At the GGA-PBEsol level, Nb4 Pd1 (C2/m) shows a DOS within ~0.2 eV of E_F of 0.875 states/eV per atom, a VRH shear modulus G of 64.08 GPa, an isotropic Young's modulus in the Voigt–Reuss–Hill (VRH) scheme of 172.8 GPa, a Poisson's ratio (Voigt–Reuss–Hill average) of 0.348, a longitudinal wave velocity of the polycrystalline aggregate of 5.405 km s⁻¹ and a transverse sound velocity v_t of the polycrystalline aggregate of 2.607 km s⁻¹.

At the HSE06 hybrid DFT level, B1 Tb2 (R3̄m) shows a DOS within ~0.2 eV of E_F of 0.584 states/eV per atom, a spin polarization near the Fermi level of -14.05 % and a max. atomic spin moment m_s of 6.176 μB.

According to MS0, Au2 In1 Ni1 (P4/mmm) has a DOS within ~0.2 eV of E_F of 0.536 states/eV per atom and a ⟨v_F⟩ of 5.452 10⁵ m/s.

At the optB88-vdW level, Al5N2As3 (R3m) shows a DOS within ~0.2 eV of E_F of 0.086 states/eV per atom.

According to MS-PBEl, Cu2 Hg1 Se3 Sn1 Te1 (Cm) has a DOS within ~0.2 eV of E_F of 0.072 states/eV per atom.

According to DFT-LDA, N3 Ti2 Zr1 (I4/mmm) (in the unit cell of Ti₂NbN₃) has a DOS within ~0.2 eV of E_F of 0.348 states/eV per atom.

At the BEEF-vdW level, Pd1 Pt1 Rh1 Zr1 (Pmmm) shows a DOS within ~0.2 eV of E_F of 0.825 states/eV per atom, a ⟨v_F⟩ of 3.161 10⁵ m/s, a VRH shear modulus G of 91.77 GPa, an isotropic Young's modulus in the Voigt–Reuss–Hill (VRH) scheme of 236.7 GPa, a Poisson's ratio (Voigt–Reuss–Hill average) of 0.290 and a longitudinal wave velocity of the polycrystalline aggregate of 4.960 km s⁻¹.

At the r²SCAN+rVV10 level, C49-TiSi₂ shows a DOS within ~0.2 eV of E_F of 0.244 states/eV per atom.

According to MN12-SX, MgGa2 (Fd-3m) has a DOS within ~0.2 eV of E_F of 0.356 states/eV per atom.

At the HSE06 hybrid DFT level, Ge4 Hf1 Mo1 Ni2 (P4mm) (remark: doubtful: the cells may be in different spin or electronic states, so their differences needn't come from the stated change) shows a DOS within ~0.2 eV of E_F of 0.277 states/eV per atom.

At the r2SCAN meta-GGA level, Pb1 Ta1 Ti2 (P4/mmm) shows a DOS within ~0.2 eV of E_F of 0.625 states/eV per atom, a ⟨v_F⟩ of 3.916 10⁵ m/s, a VRH shear modulus G of 61.30 GPa, an isotropic Young's modulus in the Voigt–Reuss–Hill (VRH) scheme of 159.0 GPa, a c11 of 190.2 GPa and a c12 of 121.5 GPa.

At the revTPSS level, As1 Cu3 S4 (P4̄3m) ((001)-plane biaxial strain: +2.4%, cell clamped out of plane) shows a DOS within ~0.2 eV of E_F of 0.361 states/eV per atom.

At the BLYP level, Cu1 Hf1 Si2 (P4/nmm) shows a DOS within ~0.2 eV of E_F of 0.407 states/eV per atom.

At the LDA (VWN)+SOC level, ordered Mg₀.₅Zn₀.₅Sr (Fm3̄m) (in the unit cell of MgLa₂Zn) shows a DOS within ~0.2 eV of E_F of 0.603 states/eV per atom and a ⟨v_F⟩ of 4.557 10⁵ m/s.

At the rMS-RPBEl level, ordered InAs₀.₄Sb₀.₆ (R3m) shows a DOS within ~0.2 eV of E_F of 0.040 states/eV per atom.

According to rev-vdW-DF2+SOC, Ge1 Ti1 (P6̄m2) (in the unit cell of SnGe) has a DOS within ~0.2 eV of E_F of 0.983 states/eV per atom, a max. atomic spin moment m_s of 0.538 μB and a maximum on-site orbital magnetic moment (absolute value) of 0.018 μB.